tetragonal HfZrNbTe$_2$ (space group I4mm) / r²SCAN+rVV10 / volume per atom 24.3 Å^3/atom
Nb4SiC3 (space group P63/mmc), spin-orbit: if heavy / isotropic Eliashberg theory in r²SCAN / r2SCAN superconducting transition temperature from isotropic Eliashberg theory including any spin-orbit correction 10.5 K
Mo6IrSi (space group Pm-3), (211) surface / PBEsol / work function 4.38 eV
LaMg4Pd (space group Pmma) / r²SCAN / calculated density 4.01 g/cm3 / formation energy ΔE$_{cp}$ relative to the most competing phases 14 meV atom⁻¹ / cohesive energy 2.84 eV per atom / total density of states (TDOS) at E$_F$ 0.70 per eV per atom
hexagonal InAlTe$_2$ (space group P6$_3$mc), carriers: holes / PBEsol, with HSE06's band energies / acoustic-phonon contribution to the hole resistivity, to the nearest 5% 15 % / hole density-of-states effective mass (HSE06 bands) 0.47 m_0
tetragonal Sr$_4$PtAs$_2$ (space group I-42d), temperature: 900, bands: hse06, carriers: electrons, doping: 19 / AMSET without the carriers' screening of phonons (r²SCAN's bands fitted to HSE06's, with spin-orbit coupling) / μ$_e$ (AMSET, 900 K) 4 cm2/V·s / electron mobility μ$_e$ at 900 K along the second-highest-mobility axis (AMSET) 1 cm2/V·s / fraction of electron scattering due to polar phonons in the pure crystal at 900 K 95 % / inverse electron lifetime due to polar phonons in the impurity-free crystal at 900 K 392.3 per ps / electron mobility at n = 10¹⁹ cm⁻³ and 900 K (AMSET) 4 cm2/V·s / AMSET n-type conductivity at 900 K for n = 10¹⁹ cm⁻³ 7 S/cm
monoclinic K$_{18}$Pr$_{16}$Se$_3$S$_{32}$ (space group P2) / r²SCAN+rVV10 (remark: 4f moments left out) / magnetic moment 0.00 μB/atom
tetragonal Mg$_2$SnGeP$_4$ (space group I-4) / r²SCAN / modulus of rigidity (G) 32 GPa / E 83 GPa
tetragonal Cs$_3$RbPb$_2$Ge$_2$ (space group I-42d) / r²SCAN+rVV10 / r2SCAN-BTE κ$_l$ ∥ a at 300 K 0.23 W/m·K / r2SCAN lattice thermal conductivity κ$_L$ in the b direction at 300 K from the phonon Boltzmann equation 0.23 W/m·K / κ$_{ph}$ ∥ c (300 K, BTE, r2SCAN) 0.22 W/m·K / Λ$_{50}$ at 300 K (phonon BTE, r2SCAN) 15.8 nm / average lattice thermal conductivity κ$_L$ at 300 K without isotope scattering (Boltzmann transport equation, r2SCAN) 0.22 W/m·K / 4ph scattering rate Γ$_{4ph}$ normalised by the total rate for heat-carrying modes at 300 K (BTE with r2SCAN force constants) 10.5 %
ZnGa3Al3 (space group R3) / PBEsol / volume per atom 16.4 Å^3/atom
(20-1)-oriented monoclinic Li$_6$Pd$_5$As surface (space group P2/m) / r²SCAN / surface energy γ 1.02 J/m²
trigonal InSn$_4$Sb$_7$ (space group P-3m1) / r²SCAN+rVV10 / formation energy -0.01 eV per atom
cubic Mo$_6$O$_3$Br$_8$ (space group Pm-3m) / r²SCAN / bulk modulus B$_0$ 52 GPa
(12-32)-oriented rhombohedral In$_3$AlO$_6$ surface (space group R-3) / r²SCAN / surface energy γ 1.47 J/m²
monoclinic Cs$_2$KTlZr$_2$Te$_6$ (space group P2$_1$), temperature: 300 / Boltzmann equation in PET-MAD, on a structure that the potential relaxed and DFT didn't / avg. phonon linewidth/frequency (300 K, BTE, ML potential) 10.70 %
tetragonal MgH$_2$, temperature: 300, mass of: H, mass: 5.3 / Boltzmann equation in r²SCAN, with H's mass set to 5.3 / coherence fraction κ$_C$/(κ$_P$ + κ$_C$) at 300 K from r2SCAN BTE calculations with one element's mass modified 1.41 % / Γ$_{4ph}$/Γ$_{total}$ of heat-carrying phonons at 300 K (r2SCAN, BTE, mass of one element changed) 6.7 % / Λ$_{50}$ at 300 K (phonon BTE, r2SCAN, mass of one element changed) 22.4 nm / BTE-calculated LTC along the a axis at 300 K using r2SCAN with one element assigned a different mass 14.18 W/m·K / κ$_l$,b (300 K, BTE, r2SCAN, mass substitution on one element) 14.18 W/m·K / phonon thermal conductivity in the c direction at 300 K from the BTE with r2SCAN force constants and one element assigned a different mass 23.90 W/m·K
hexagonal CaSiTeO$_6$ (space group P6$_3$22) / r²SCAN / calculated density 4.52 g/cm3 / formation energy ΔE$_{cp}$ relative to the most competing phases 16 meV atom⁻¹ / cohesive energy 5.20 eV per atom
CaMgTe2 (space group R-3m) / r²SCAN+rVV10 / theoretical smallest valence-to-conduction band separation at the same k-point 3.11 eV
(20-1)-oriented monoclinic In$_2$ZrSe$_3$ surface (space group P2$_1$/m) / r²SCAN+rVV10 / surface energy γ 0.25 J/m²
(111)-oriented orthorhombic Cs$_2$Li$_2$HfO$_4$ surface (space group Cmce) / r²SCAN / surface energy γ 0.41 J/m²
hexagonal SrMg$_3$Zn$_2$ (space group P6/mmm) / r²SCAN / modulus of rigidity (G) 20 GPa / E 52 GPa
chalcopyrite MgSnAs$_2$ (space group I-42d) / HSE06+D3 / magnetic moment 0.00 μB/atom
cubic TaMoRe$_2$ (space group Fm-3m) / r²SCAN, from the optical spectrum / free-carrier plasma energy 5.79 eV
orthorhombic YCrS$_3$ (space group Pnma) / r²SCAN / electron density-of-states effective mass 0.56 m_0 / valence-band DOS effective mass 0.68 m_0 / minimum CB to CB+1 separation ΔE$_{min}$ around the CBM 0.37 eV / lightest principal electron mass 0.36 m_0 / m*$_e$ along the heaviest axis 0.87 m_0 / abs(E$_c$↑ − E$_c$↓) 0.00 eV
monoclinic Cu$_2$CdSiTeSe$_3$ (space group Cm) / HSE06 / theoretical smallest valence-to-conduction band separation at the same k-point 1.38 eV
cubic Ca$_4$Ir$_6$O$_{19}$ (space group I23) / r²SCAN / calculated density 7.19 g/cm3 / formation energy ΔE$_{cp}$ relative to the most competing phases 36 meV atom⁻¹ / cohesive energy 5.15 eV per atom / total density of states (TDOS) at E$_F$ 0.19 per eV per atom
K4AuI3 (space group Cmmm) / r²SCAN+rVV10 / bulk modulus B$_0$ 14 GPa
cubic Sc$_6$Zr$_2$C$_6$NH (space group Fm-3m) / a learned potential, on a structure that the potential relaxed and DFT didn't / equilibrium volume V$_0$ from ML force field relaxation only (no DFT relaxation) 12.49 Å^3/atom / E$_f$ (MLIP energy and geometry, not DFT-relaxed) -0.909 eV per atom / energy relative to competing phases from a machine-learning potential, on a geometry optimized with the potential but not with DFT 28 meV atom⁻¹
rhombohedral LiBO$_2$ (space group R-3c) / r²SCAN / magnetic moment 0.00 μB/atom
InNbO3 (space group Fd-3m) / r²SCAN / modulus of rigidity (G) 77 GPa / E 192 GPa
trigonal ScIn$_3$S$_6$ (space group P-31c) / a learned potential, quasi-harmonic to first order, on a structure that the potential relaxed and DFT didn't / coefficient of linear thermal expansion parallel to c at 300 K (machine learning force field) 1.8 ppm/K
orthorhombic Mg$_3$Al$_2$Si$_6$O$_{18}$ (space group Cccm) / r²SCAN / ε$_∞$ 2.34 / lowest optical phonon frequency ω$_{opt}$(Γ) 75 cm-1 / wavenumber of the highest vibrational mode at the Brillouin zone center with TO–LO splitting 1228 cm-1